We ran DFT-PBEsol on a (11-20)-oriented surface of vanadium monocarbide (VC) [P-6m2] (8.4 Å thick film) and found that its magnetic moment per atom is 0.08 μ_B/atom.

When VTiO₄ [I-4m2] is calculated with hybrid DFT (HSE06), the magnetic moment per atom is 0.17 μ_B/atom.

When TiZrNiCoO₆ [R3] is calculated with DFT (r2SCAN), the magnetic moment per atom is 0.31 μ_B/atom.

When Ni2GeO4 [Fd-3m] is calculated with DFT (LDA) (remark: doubtful), the magnetic moment per atom is 0.57 μ_B/atom.

When a (101)-oriented surface of ferrous oxide (FeO) [P4₂/mmc] (9.7 Å thick film) is calculated with revPBE (remark: not the ground state), the magnetic moment per atom is 1.27 μ_B/atom.

We ran DFT-PBE on FeMnLi₂As₂O₈ [Pmc2₁] (remark: not the ground state) and found that its magnetic moment per atom is 0.64 μ_B/atom.

We ran RPBE on Fe2CoNi [Pmmm] and found that its magnetic moment per atom is 1.90 μ_B/atom.

We ran DFT-PBE on Cu3Au-type Ni₃Mn and found that its magnetic moment per atom is 1.16 μ_B/atom. In the lab, Ni3Mn (Pm-3m) shows a saturation moment per atom of 1.015 μB (ordered, annealed 3 weeks at 470 C, extrapolated to infinite field and 0 K, specific magnetization).

When Co₃Ir₂ [Immm] is calculated with DFT (r2SCAN), the magnetic moment per atom is 1.24 μ_B/atom.

We ran DFT-PBEsol on a (111)-oriented surface of Cu3Au-type Ni₃Pt (8.4 Å thick film) and found that its magnetic moment per atom is 0.66 μ_B/atom.

We ran DFT-PBEsol on a (110)-oriented surface of L21 SnRh₂Mn (6.6 Å thick film) and found that its magnetic moment per atom is 1.10 μ_B/atom.

We ran DFT-PBE on Mn3Sn [P63/mmc] and found that its magnetic moment per atom is 1.26 μ_B/atom.